Mo3Al (space group Pm-3n, cubic), Cr3Si-type, (001)[010] shear, other stress components relaxed by r2SCAN meta-GGA => distance between the Mo-Al neighbours that the load stretches most (at 17.5% shear strain) 2.974 Å, distance between the Mo-Al neighbours that the load stretches most (at 21% shear strain) 3.023 Å, distance between the Mo-Al neighbours that the load stretches most (at 24.5% shear strain) 3.073 Å, distance between the Mo-Al neighbours that the load stretches most (at 28% shear strain) 3.126 Å, distance between the Mo-Al neighbours that the load stretches most (at 31.5% shear strain) 3.188 Å, distance between the Mo-Al neighbours that the load stretches most (at 35% shear strain) 3.255 Å
unsupported (110) slab of rutile TiO2 (space group P42/mnm) containing 6 cation layers, (2×1) surface supercell, unpassivated, 2 Ga_Ti + 1 V_O per 38 Å², dopants in the top cation layer by one-shot HSE06 on r2SCAN+rVV10 orbitals and geometries (remark: not checked against measurements; the k-mesh can miss a band edge) => ionisation energy (face near the dopants) 7.98 eV, ionisation energy (far face) 8.32 eV
amorphous 2:3:1 indium-gallium-zinc oxide, O atom (bonded to 1 Ga and 2 Zn; 3.08 Å from the defect) at an O vacancy (charge +2; the missing O was bonded to 2 In and 1 Ga; nearest metals In at 1.7 Å, Ga at 2.1 Å, In at 2.5 Å, Ga at 2.8 Å and Zn at 3.0 Å) by HSE06 on r2SCAN geometries (remark: such values missed their lab check; a learned potential made the glass; includes a lasting rearrangement of the glass) => quadrupole coupling C_Q of ¹⁷O 6.83 MHz
2×2 In adatom structure of clean InN(0001), reaction InCH3(g) → InCH3* (adsorption of a growth species), lateral cell area of 1.30 nm² by rev-vdW-DF2//r2SCAN+rVV10 (remark: not checked against measurements; its electronic state is in doubt) => adsorption energy (negative if bound) -2.38 eV
atomic N adsorbed on Si(100)-(2×1), with one Br on each dimer atom, coverage 0.85 per nm² by r2SCAN+rVV10 (remark: distant slab atoms move, so it may depend on the cell's size; a bond of the surface opens) => deformation energy of the surface 2.56 eV, interaction energy of the deformed adsorbate and surface -7.16 eV, nonlocal dispersion term of the adsorption energy -0.11 eV, zero-point energy change on adsorption 0.11 eV, highest harmonic wavenumber of the adsorbate 825 cm-1
reaction of HF with Ge(OH)3–OGe(OH)3 (model compound for GeO2) that cleaves the Ge–O linkage in aqueous solution, explicit solvation by 2 further H2O, 1 mol dm⁻³ etchant, by an associative mechanism by ωB97M-V/SMD//B3LYP-D4 (remark: this method missed its lab check) => gas-phase electronic part of the Gibbs energy barrier at 25 °C -71.5 kJ/mol, continuum solvation part of the Gibbs energy barrier at 25 °C 39.7 kJ/mol, zero-point part of the Gibbs energy barrier at 25 °C 11.7 kJ/mol, thermal enthalpy part of the Gibbs energy barrier at 25 °C -6.8 kJ/mol, entropic (-TΔS) part of the Gibbs energy barrier at 25 °C 67.1 kJ/mol
lone Rh ad-atom on Au(111) by RPBE (remark: the same calculation in r2SCAN+rVV10 missed its lab check on barriers; functionals disagree on its spin) => hopping diffusion barrier in the easiest direction 0.118 eV
α-cristobalite SiO2(101) with 4.9 single silanols per nm², band of the Si-O stretch of OH bonded to Hf and Si (one mode per cell) at the reacting site before the step O-HfCl3* + tBuOH → O-HfCl2(OtBu)* + HCl (earlier: HfCl4 binds at O-H and loses Cl as HCl), 1.6 nm² cell by rev-vdW-DF2 => mean length of the stretching bonds 1.688 Å
CdS (space group F-43m, cubic), sheared along [11-2] on (111), cell otherwise free to relax by r2SCAN meta-GGA => distance between the Cd-S neighbours that the load stretches most (at 0% shear strain) 2.544 Å, distance between the Cd-S neighbours that the load stretches most (at 1.4% shear strain) 2.545 Å, distance between the Cd-S neighbours that the load stretches most (at 3.5% shear strain) 2.545 Å, distance between the Cd-S neighbours that the load stretches most (at 7% shear strain) 2.547 Å, distance between the Cd-S neighbours that the load stretches most (at 10.5% shear strain) 2.550 Å, distance between the Cd-S neighbours that the load stretches most (at 14% shear strain) 2.552 Å
gas-phase reaction Ru(C2H5)Cp(CO)2 + Si(NH2)(OSiH3)3 → Ru(NHSi(OSiH3)3)Cp(CO)2 + C2H6, second reactant: a molecular model of an amino group on oxide; surface modeled: silicon oxynitride by PBE0-D3(BJ)//ωB97X-D3(BJ) (remark: not checked against measurements) => transition-state enthalpy at 298 K (relative to the separated reactants, singlet path, step 2 of 3) 72.2 kJ/mol
Ti (space group P63/mmc, hexagonal), freestanding 1.39-nm-thick (0001)-oriented thin film, thickness of 6 atomic planes by PBEsol on rescaled r2SCAN geometries (remark: this method missed its lab check on elements' work functions) => work function 4.52 eV
gaseous Y(OAc)3, name: tris(acetato)yttrium by ωB97M-V without VV10//ωB97X-D3(BJ) => dipole moment 0.05 D